| Compound | Space group | Functional | Formation energy from the elements [eV per atom] | experiment |
|---|---|---|---|---|
| Be2SiW5 | I4/mcm | r2SCAN | -0.19 | - |
| Mg5SiSb | P4/mmm | r2SCAN | -0.07 | - |
| AgIr3Rh2Sb4Te8 | P-3 | r²SCAN+rVV10 | -0.38 | - |
| rhombohedral BiAlO3 | R3c | r2SCAN | -2.26 | - |
| CaO4W | C2/m | r2SCAN | -2.80 | CaO4W (I41/a): formation enthalpy = -1645.2 kJ/mol (single crystal, 298 K) |
| BaCuBSe3 | P21 | HSEsol | -0.93 | - |
| Os7RhSi8 | R3 | r2SCAN | -0.40 | - |
| VZr | Pm-3m | r2SCAN | -0.09 | - |
| Nb2Ti | P-3m1 | r2SCAN | 0.01 | - |
| Cs6GaO3 | Immm | r2SCAN | -1.12 | - |
| Rb2CdSnTe4 | I-42m | r²SCAN+rVV10 | -0.80 | - |
| NiP4F12 | I-43m | r²SCAN+rVV10 | -2.48 | - |
| CN4Si2 | Aea2 | r2SCAN | -0.77 | - |
| CuGaLiMg | F-43m | r2SCAN | -0.24 | - |
| BOsTaW | Cmc21 | PBEsol | -0.35 | - |
| C2MoRe3 | P-6m2 | r2SCAN | -0.09 | - |